DFT results

[DFT-HSE06] interstitial-type C defect near the boundary of non-crystalline Al2O3 on non-crystalline InGaZn4O7, 0.1 Å into the amorphous Al2O3 from interface 2, bonded to 2 O + 1 Zn at charge +3, bonded to 1 Ga + 1 O + 1 Zn at charge 0 (remark: one site in one model; shallow levels aren't counted; includes a wider rearrangement of the stack; a charge that is stable in HSE06 wasn't tried in r2SCAN; the defect moves or rebonds away from this site): stable charge with the Fermi level at the VBM of amorphous InGaZn4O7 = 3 e, stable charge with the Fermi level at the CBM of amorphous InGaZn4O7 = 2 e
[HISS] indium on the hafnium site near the interface of a-HfO2 on a-InGaZn4O7, layer: amorphous HfO2, distance from interface 2: 0.6 Å, bonded atoms: 7 O (remark: one site in one model; shallow levels aren't counted): stable charge with the Fermi level at the VBM of amorphous InGaZn4O7 = 1 e, stable charge with the Fermi level at the CBM of amorphous InGaZn4O7 = -1 e